First-principles data

We ran r2SCAN on the (1 1 0) facet of K2PtAs2 (Cmcm) and found that its E_surf is 0.25 J/m2.